First-principles data

formula	symmetry	case	theory	remark	E(α = 1 μm⁻¹) [eV]
monoclinic K15Sc7Ir8O30	#12	gap: HSE06, wavelength: 589, thickness: 500	r2SCAN with independent particles and HSE06's gap, where absorption reaches 1 per μm	0.40 eV above the gap	3.80
orthorhombic Cs4GeSiAs4	#23	gap: HSE06, wavelength: 589, thickness: 500	r2SCAN with independent particles and HSE06's gap, where absorption reaches 1 per μm	by direct transitions alone, 0.55 eV above the indirect gap	2.11